DFT results

1. MoSi2 (I4/mmm), added Nb atom, occupying a Mo site after displacing its Mo atom: r²SCAN local magnetic moment on Nb 0 μB, trace of the relaxation volume tensor 30.6 Å^3, minimum Nb-Si distance 2.49 Å, minimum Nb-Mo distance 3.22 Å